Computed values

crystal  method  C-H separation at the saddle point for the dissociating bond [Å]  rigid-slab imaginary frequency at the first-order saddle point, given as a positive number [1/cm]  total net Bader charge of the adsorbed species in the TS geometry [e]  zero-point energy correction to the forward activation energy [eV]
*CHCHCCH₂O → *CHCHCCHO + *H over Ru(101̄5)  rev-vdW-DF2  1.66  681  -1.05  -0.19